Simulation summary

crystal & symmetry & functional & ideal switching field [MV/cm] \\
\hline
BiFe$_{2}$O$_{5}$Rb & Cmc2$_{1}$ & a switching path (energies and Berry phases in r2SCAN+rVV10) & 32.5 \\
LiNbO3-type FeScO3 & R3c & a switching path (energies and Berry phases in r2SCAN+U) & 36.6 \\